First-principles data

Calculations on CaNi4Ir2 [I4/mmm, #139] with DFT-r2SCAN yield a B0 of 185 GPa.

Calculations on Hf3CN2 [Immm, #71] with DFT-r2SCAN yield a B0 of 269 GPa.

With DFT-r2SCAN, we obtain for gadolinium scandate (GdScO3) [P63/mmc, #194] a B0 of 161 GPa.

With DFT-r2SCAN, we obtain for La3Cu2Zn [P4/mmm] a B0 of 54 GPa.